First-principles data

Within DFT-r2SCAN, Ca2Pd3Sb(10-10) surface [#194] (4.8 Å slab) is found to have a surface energy of 1.06 J/m2.